Calculated properties

compound	symmetry	case	functional	result
MgGeTe2	P3m1	-	r²SCANh	net spin moment 0.00 μ_B/atom
PrAuAl	Pnma	-	r2SCAN	electrical resistivity of a square nanowire 8 nm wide at 300 K (r2SCAN) 85.2 uOhm cm
In5AsSe6	C2	-	r²SCAN+rVV10	volume per atom 28.9 A^3/atom
ordered Mg0.25Cd0.75SiAs2	P1	(1 -2 0) facet	r2SCAN	E_surf 0.59 J m-2
Fr2ZrO3	Cmce	-	PBEsol	volume per atom 25.3 A^3/atom
NH3OF4	P1	-	HSE06	calculated band gap Eg 5.19 eV
AgMgHgAlO4	P2/m	-	r2SCAN	calculated Kane energy at the minimum direct band gap 0.87 eV
NiCu2Al6	I4/mmm	(1 0 0) facet, spin polarization neglected	r2SCAN	work function 4.54 eV
CuHg2GaTe4	P-42m	(0 0 1) facet	r²SCAN+rVV10	E_surf 0.32 J m-2
hexagonal Ta2N	P-31m	(10-11) facet	r2SCAN	E_surf 2.94 J m-2
MgMo2N2S2	P-3m1	-	HSE06	calculated minimum vertical gap between the valence and conduction bands 2.52 eV; calculated band gap with SOC 1.40 eV; ρ 5.21 g/cm³; energy above the convex hull of competing phases 63 meV atom⁻¹
trirutile Fe2TeO6	-	wavelength: 193	HSE06 with independent particles, at long wavelengths	HSE06 independent-particle refractive index in the long-wavelength limit 2.10; long-wavelength birefringence in the independent-particle approximation with HSE06 bands 0.117